r²SCAN+rVV10 predicts that CsTmZnTe3 in Cmcm, no. 63 has a mean on site force constant (Cs) of 26 N/m, a mean on site force constant (Tm) of 98 N/m, a mean on site force constant (Zn) of 75 N/m and a mean on site force constant (Te) of 89 N/m. HSE06+SOC predicts that p-type transport in Dion–Jacobson RbCa2Nb3O10 has a Seebeck coefficient at 300 K (doping 1e+18 per cm³) of 746 μV/K, a Seebeck coefficient at 300 K (doping 1e+19 per cm³) of 547 μV/K, a Seebeck coefficient at 300 K (doping 1e+20 per cm³) of 349 μV/K and a Seebeck coefficient at 300 K (doping 1e+21 per cm³) of 150 μV/K. r2SCAN gives BaIrO4 in P-1, no. 2 a percent change of axes for 1 percent of volume (a) of 0.36, a percent change of axes for 1 percent of volume (b) of 0.15 and a percent change of axes for 1 percent of volume (c) of 0.45. HSE06+SOC gives mobile electrons in PbS in Pnma, no. 62 a Seebeck coefficient at 900 K (doping 1e+18 per cm³) of -641 μV/K, a Seebeck coefficient at 900 K (doping 1e+19 per cm³) of -445 μV/K, a Seebeck coefficient at 900 K (doping 1e+20 per cm³) of -260 μV/K and a Seebeck coefficient at 900 K (doping 1e+21 per cm³) of -124 μV/K. r2SCAN predicts that CuZrNS in R-3m has an isochoric specific heat at 298 K of 0.419 J/(g K). HSE06+SOC predicts that mobile electrons in YSnF7 in P21/c, no. 14 has a Seebeck coefficient at 900 K (doping 1e+18 per cm³) of -604 μV/K, a Seebeck coefficient at 900 K (doping 1e+19 per cm³) of -407 μV/K, a Seebeck coefficient at 900 K (doping 1e+20 per cm³) of -216 μV/K and a Seebeck coefficient at 900 K (doping 1e+21 per cm³) of -54 μV/K. r²SCAN+rVV10 predicts that TiAt2 in P-3m1, no. 164 has a vibrational free energy (50 K) of 16 meV/atom, a vibrational free energy (100 K) of 6 meV/atom, a vibrational free energy (200 K) of -27 meV/atom, a vibrational free energy (298 K) of -73 meV/atom, a vibrational free energy (600 K) of -257 meV/atom and a vibrational free energy (1000 K) of -560 meV/atom. r²SCAN+SOC gives BaCu2F8 in C2, no. 5 (remark: The undoped crystal's own electrons and holes change the coefficient by 10 μV/K or more up to 10¹⁹ per cm³ at 900 K, and the second set's often at heavier doping and lower temperature too. Those values hang on the gap, and on giving electrons and holes the same relaxation time. r2SCAN usually makes a gap too narrow. HSE06 gives these bands a gap of 3.42 eV; The holes are so heavy that they may hop rather than move in bands, which the calculation assumes) a undoped Seebeck coefficient (600 K) of 214 μV/K and a undoped Seebeck coefficient (900 K) of 220 μV/K.